[ωB97M-V/C-PCM//B3LYP-D4] Al-N bond breaking by HCl(aq) in AlN modeled as an Al(OH)F(H2O)-NHAl(OH)2(H2O) cluster, with 3 extra waters treated explicitly, 1 mol L⁻¹ preassembled etchant, metal first coordinates the incoming group (remark: this method missed its lab check; includes the metal's uptake of water; the metal may hold too few waters; forms with a further bridge, which can be much lower, were left out): complexation free energy at 25 °C (reactant complex minus separated reactants) = -80.8 kJ/mol, ΔG‡(TS1) vs. separated reactants (Al–Cl formation, 25 °C) = -25.7 kJ/mol, intermediate free energy referenced to the free reactants (bond not yet broken, entering group other than water bonded to the metal, 25 °C) = -58.2 kJ/mol, ΔG(separated reactants → TS2) for Al–N bond cleavage with transfer of hydrogen at 25 °C = 11.5 kJ/mol, ΔG(separated reactants → product complex) at 25 °C = -91.6 kJ/mol
[LC-ωPBE-D3(BJ)/SMD//B3LYP-D4] Si–N bond cleavage in the silicon nitride cluster model Si(OH)3-NHSi(OH)3 by HF with H3PO4 in aqueous solution, 3 additional explicit water molecules, 1 M preassociated etchant, associative pathway (remark: this method missed its lab check): complexation free energy at 25 °C (reactant complex minus separated reactants) = 21.7 kJ/mol, G(adduct intermediate) − G(separated reactants) at 25 °C = -2.4 kJ/mol, Gibbs energy of the Si–N cleavage transition state (TS2) at 25 °C measured from the reactants at infinite separation = 5.8 kJ/mol, ΔG(separated reactants → product complex) at 25 °C = -60.8 kJ/mol
[PBE0-D3(BJ)/SMD//B3LYP-D4] aqueous oxidation of the Ge-Si bond of GeH2-Si on an edge of a ten-atom cage cut from silicon and capped with H, as on a (100) face, with Si elsewhere (a cluster model of SiGe) by H2O2, 3 additional explicit water molecules, 1 M etchant, stepwise oxidation (remark: this method missed its lab check): complexation free energy at 25 °C (reactant complex minus separated reactants) = 25.4 kJ/mol, free energy of the intermediate before bond cleavage with respect to the isolated reactants at 25 °C = 95.0 kJ/mol, Gibbs energy of the second transition state relative to the separated reactants (Ge-O forms, Ge-Si breaks, O-O breaks and H transfer, 25 °C) = 119.3 kJ/mol, ΔG(separated reactants → product complex) at 25 °C = -355.4 kJ/mol
[r²SCAN-D4/SMD//B3LYP-D4] Si–H cleavage of SiH(OH)2-H by F⁻ (in water), explicit solvation by 3 further H2O, 1 mol dm⁻³ etchant, by an associative mechanism (remark: this method missed its lab check): complexation free energy at 25 °C (reactant complex minus separated reactants) = 6.9 kJ/mol, ΔG‡(TS1) vs. separated reactants (Si–F formation, 25 °C) = 38.2 kJ/mol, G(first intermediate, adduct) − G(separated reactants) at 25 °C = 27.1 kJ/mol, Gibbs energy of the Si–H cleavage transition state (TS2) at 25 °C measured from the reactants at infinite separation = 57.1 kJ/mol, G_rel of intermediate 2 after bond scission and attachment of a new group to the center (25 °C, reference: separated reactants) = 29.9 kJ/mol, ΔG(separated reactants → product complex) at 25 °C = -73.6 kJ/mol
[LC-ωPBE-D3(BJ)/SMD//B3LYP-D4] HF cleavage of Si-C in SiF3-CH2F(aq), a cluster model of a low-κ film as made or after plasma, explicit solvation by 3 further H2O, 1 mol dm⁻³ etchant, by an associative mechanism (remark: this method missed its lab check): complexation free energy at 25 °C (reactant complex minus separated reactants) = 30.7 kJ/mol, Gibbs energy of the first transition state relative to the separated reactants (Si-F forms, Si-O forms and H transfer, 25 °C) = 64.5 kJ/mol, G(adduct intermediate) − G(separated reactants) at 25 °C = 24.3 kJ/mol, free energy of the second transition state (Si–C bond breaking and hydrogen transfer) relative to the isolated reactants at 25 °C = 126.1 kJ/mol, ΔG(separated reactants → product complex) at 25 °C = -102.5 kJ/mol
[r²SCAN-D4/SMD//B3LYP-D4] reaction of HF with the hafnium silicate model compound Hf(OSiH3)2(OH)-OSiH3 to break the Hf–O bond under aqueous conditions, 3 extra explicit H2O, [etchant] = 1 M, incoming ligand coordinates to the metal first (remark: this method missed its lab check; includes the metal's uptake of water; the metal may hold too few waters; forms with a further bridge, which can be much lower, were left out): complexation free energy at 25 °C (reactant complex minus separated reactants) = -58.1 kJ/mol, ΔG‡(TS1) vs. separated reactants (Hf–F formation, 25 °C) = -13.2 kJ/mol, relative free energy ΔG of IM1 at 25 °C (bond still intact, new ligand other than water at the metal centre, separated reactants taken as zero) = -81.3 kJ/mol, G_rel of the 2nd TS (3 H transfers, T = 25 °C, zero at isolated reactants) = -60.0 kJ/mol, ΔG(IM2) relative to isolated reactants (bond unbroken, new metal-bound group other than H₂O, T = 25 °C) = -51.7 kJ/mol, Gibbs free energy change from the isolated reactants to transition state 3 (hafnium–oxygen bond scission) at 25 °C = -21.3 kJ/mol
[DLPNO-CCSD(T)/CBS//B3LYP-D4 plus ωB97M-V/SMD solvation] breaking of the Si-O bond of Si(OH)3-OH by acid hydrolysis with H3O⁺ as the aqueous etchant, without additional explicit water molecules, etchant 1 mol L⁻¹, associative route (remark: this method missed its lab check; with so few waters the separated reactants lie too high, so the etchant seems too reactive): complexation free energy at 25 °C (reactant complex minus separated reactants) = 1.4 kJ/mol, ΔG‡(TS1) vs. separated reactants (Si–O formation, 25 °C) = 48.2 kJ/mol, G(adduct intermediate) − G(separated reactants) at 25 °C = 28.0 kJ/mol, Gibbs energy of the Si–O cleavage transition state (TS2) at 25 °C measured from the reactants at infinite separation = 47.4 kJ/mol, ΔG(separated reactants → product complex) at 25 °C = 1.9 kJ/mol
[ωB97M-V/C-PCM//B3LYP-D4] the aqueous cleavage of the Si-O bond of Si(OH)3-OH by water (helped by HF), 3 further explicit waters, etchant at 1 mol/L, associative path (remark: this method missed its lab check): complexation free energy at 25 °C (reactant complex minus separated reactants) = 19.2 kJ/mol, ΔG‡(TS1) vs. separated reactants (Si–O formation, 25 °C) = 64.8 kJ/mol, G(first intermediate, adduct) − G(separated reactants) at 25 °C = 65.2 kJ/mol, Gibbs energy ΔG of the 2nd intermediate (addition complex) relative to the infinitely separated reactants at 25 °C = 85.7 kJ/mol, free energy of adduct intermediate IM3 with respect to the isolated reactants at 25 °C = 64.8 kJ/mol, ΔG(separated reactants → product complex) at 25 °C = 22.0 kJ/mol